First-principles data

formula, symmetry, case, functional, result
HfSeH₂, R3m, "Sb_Se, 1 in every 16 substituted", BLYP, calculated widest gap near the Fermi level 0.624 eV; calculated gap between filled and empty levels 0.000 eV
ZrHfCTe, P3̄m1, -, DFT (r2SCAN), energy of formation -1.03 eV per atom
BaMoW₂Se₃ (barium molybdenum tungsten selenide), P2₁/m, -, DFT (PBEsol), volume 21.9 Å³ per atom
Cs2PtCl4, P4/mmm, "neutral Cs vacancy, 28-atom cell", WC, net spin moment of the cell 1 μB; largest spin moment on one atom 0.146 μB